Computed values

formula & system & functional & remark & result \\
\hline
amorphous HfO$_2$ with 6.7 OH/nm² after Mo(cht)(CO)$_3$ → Mo(cht)(CO)$_2$* + CO & reaction Mo(cht)(CO)2* + H2 → Mo(cht)(CO)2(H2) (which leaves the surface), in-plane cell area 1.19 nm² & rev-vdW-DF2//r2SCAN+rVV10 & not checked against measurements; one patch of a glass that a learned potential made; the precursor's own reaction is doubtful; the reference surface relaxed to a lower form; the surface rearranged as it relaxed & energy change of reaction from isolated reactants to adsorbed products 0.07 eV; reaction energy to the fully separated products, referenced to the separated reactants 0.91 eV; desorption energy E$_{des}$ of the gas-phase product 0.84 eV \\
bare Cu(111) & reaction Ru(chd)(CO)3 → Ru(chd)(CO)2* + CO* (Ru(chd)(CO)3 = tricarbonyl(1,3-cyclohexadiene)ruthenium) at a full inhibitor layer of pyridine (bound by pyridine → C5H4N* + ½ H2; 4.7 per nm²), less one molecule per cell,, 1.48 nm² cell & optB88-vdW//r2SCAN+rVV10 & not checked against measurements; the inhibitors move aside, over an unknown barrier & energy change of reaction from isolated reactants to adsorbed products 1.10 eV \\
NH$_2$-terminated α-cristobalite SiO$_2$(101) (4.9 NH$_2$/nm²) & reaction N-H* + MoOCl4 → N-MoCl4(OH)*, in-plane cell area 1.63 nm² & rev-vdW-DF2//r2SCAN+rVV10 & not checked against measurements; includes a surface proton's move; other bonds change too; the slab has a lower form; the surface is metastable, as it has a lower form & energy change of reaction from isolated reactants to adsorbed products 0.20 eV \\
clean C54-TiSi$_2$(001) surface & reaction Hf(MeCp)2Me(OMe) → Hf(MeCp)2(OMe)* + Me* (Hf(MeCp)2Me(OMe) = methoxo(methyl)bis(methylcyclopentadienyl)hafnium), in-plane cell area 1.57 nm² & rev-vdW-DF2//r2SCAN+rVV10 & not checked against measurements; its electronic state is in doubt; other bonds change too; the slab has a lower form & energy change of reaction from isolated reactants to adsorbed products -2.52 eV \\
Mo (110), bare & reaction [C6H5N]H* + InCp → [C6H5N]In* + CpH (InCp = (cyclopentadienyl)indium) at a full inhibitor layer of aniline (bound by aniline → C6H6N* + ½ H2; 2.6 per nm²), in-plane cell area 1.54 nm² & optB88-vdW//r2SCAN+rVV10 & not checked against measurements & energy change of reaction from isolated reactants to adsorbed products 0.26 eV; reaction energy to the fully separated products, referenced to the separated reactants 0.84 eV \\
bare TiN(100) & reaction [C4H9S]* + WOCl4 → Cl* + [C4H9S]WOCl3 at a full inhibitor layer of butanethiol (bound by BuSH → C4H9S* + ½ H2; 5.6 per nm²), 1.78 nm² cell & optB88-vdW//r2SCAN+rVV10 & not checked against measurements; other bonds change too; the reference layer relaxed to a lower form & reaction energy to the fully separated products, referenced to the separated reactants 0.76 eV \\
wurtzite CoO(0001) with 5.7 bridging OH per nm² (a model of cobalt's native oxide) & reaction C6H11O* + H* → C6H12O at a full inhibitor layer of 3-hexyne (bound by hexyne + H* → C6H11*; 2.8 per nm²), 1.40 nm² cell & r2SCAN+rVV10 & this method missed its lab check on layers' densities and losses & E$_{rxn}$, adsorbed final state 1.53 eV; reaction energy with products at infinite separation 2.51 eV; desorption energy E$_{des}$ of the gas-phase product 0.98 eV \\
Si(100)-(2×1) with two Cl per dimer, one on each dimer atom & reaction Cl* + Hf(NEtMe)4 → NEtMe* + HfCl(NEtMe)3 (Hf(NEtMe)4 = tetrakis(ethylmethylamido)hafnium), in-plane cell area 1.18 nm² & r2SCAN+rVV10 & not checked against measurements; the gaseous product is hardly bound there & energy change of reaction from isolated reactants to adsorbed products 0.18 eV \\
amorphous MoO$_3$ with 4.1 OH/nm² (model of the native oxide on Mo) & reaction O-H* + Ru(EtCp)2 → O-Ru(EtCp)* + EtCpH (Ru(EtCp)2 = bis(ethylcyclopentadienyl)ruthenium) at a full inhibitor layer of ethanol (bound by EtOH + OH* → C2H5O* + H2O; 3.4 per nm²), less one molecule per cell,, in-plane cell area 1.46 nm² & HSE06-D3(BJ)//r2SCAN+rVV10 & not checked against measurements; a structure isn't fully relaxed; one patch of a glass that a learned potential made & reaction energy to the fully separated products, referenced to the separated reactants 1.14 eV \\
Ru(0001) surface covered by disordered RuO$_2$ with 3.8 OH/nm² (Ru native-oxide model) & reaction O-H* + HfCpCl3 → O-Hf(C5H5)Cl2* + HCl (HfCpCl3 = trichloro(cyclopentadienyl)hafnium), in-plane cell area 1.57 nm² & r2SCAN+rVV10 & not checked against measurements; one patch of a glass that a learned potential made; other bonds change too & reaction energy to the fully separated products, referenced to the separated reactants -0.65 eV \\
bare W(110) & reaction C3H7O* + H2 → iPrOH + H* at a full inhibitor layer of isopropanol (bound by iPrOH → C3H7O* + ½ H2; 4.0 per nm²), 1.48 nm² cell & optB88-vdW//r2SCAN+rVV10 & r2SCAN+rVV10 missed its lab check on layers' densities and losses & energy change of reaction from isolated reactants to adsorbed products 0.34 eV; reaction energy to the fully separated products, referenced to the separated reactants 0.89 eV; desorption energy E$_{des}$ of the gas-phase product 0.55 eV \\
a-Si$_3$N$_4$ with 4.3 NH$_2$/nm² and 4.3 NH/nm² & reaction [C2H3O2]* + MoCp2H2 → H* + [C2H3O2]MoH(C5H5)2 (MoCp2H2 = bis(cyclopentadienyl)dihydridomolybdenum) at a full inhibitor layer of acetic acid (bound by AcOH + NH2* → C2H3O2* + NH3; 4.3 per nm²), less one molecule per cell,, in-plane cell area 1.16 nm² & r2SCAN+rVV10 & not checked against measurements; its edge-sharing tetrahedra may be unusually reactive; one patch of a glass that a learned potential made; the slab has a lower form & energy change of reaction from isolated reactants to adsorbed products 0.42 eV; reaction energy to the fully separated products, referenced to the separated reactants 1.44 eV \\
Ru (0001), bare & reaction Ru(tmm)(CO)3 → C7H5O3Ru* + H* (by C-H scission; Ru(tmm)(CO)3 = tricarbonyl(trimethylenemethane)ruthenium) at a full inhibitor layer of (dimethylamino)dimethyl(octyl)silane (bound by SiMe2(nOct)(NMe2) → SiC12H28N* + ½ H2; 1.9 per nm²), in-plane cell area 1.57 nm² & r2SCAN+rVV10 & not checked against measurements; no path to this product was searched & energy change of reaction from isolated reactants to adsorbed products -1.09 eV \\
bare a-Al$_2$O$_3$ & reaction Hf(OtBu)4 → Hf(OtBu)3* + OtBu* (Hf(OtBu)4 = tetrakis(tert-butoxo)hafnium), in-plane cell area 1.11 nm² & rev-vdW-DF2//r2SCAN+rVV10 & not checked against measurements; one patch of a glass that a learned potential made & energy change of reaction from isolated reactants to adsorbed products -4.29 eV \\
bare cubic TaN(100), distorted & reaction Hacac → acac* + H* (by O-H scission, with the H going to the surface's N; Hacac = acetylacetone (enol)), in-plane cell area 1.54 nm² & optB88-vdW//r2SCAN+rVV10 & not checked against measurements; a structure isn't fully relaxed; its electronic state is in doubt; the ideal slab's distortion is peculiar to this cell & energy change of reaction from isolated reactants to adsorbed products -3.24 eV \\